Crystal & Space group & Functional & Surface energy σ [J m⁻²] \\
\hline
KPF6(01-12) surface & R-3, no. 148 & r²SCAN & 0.19 \\